Simulation summary

crystal; system; method; remark; Bader charge of the reacting N atom at the transition state [e]; Bader charge of the reacting Si atom at the transition state [e]; Bader charge of the reacting F atom at the transition state [e]; Bader charge of the reacting H atom at the transition state [e]
β-phase Si3N4 (10-10) surface functionalized with NH2 at 4.5 groups/nm² and NH at 4.5 groups/nm²; "etch step (*N)2SiF2 + HF(g) → (*N)SiF3 + *NH (HF breaking the Si-N back bond; once the site has reacted with 1 HF), periodic slab with a lateral area of 1.32 nm²"; r2SCAN+rVV10; charges from the smooth valence density; -2.15; 3.16; -0.79; 0.57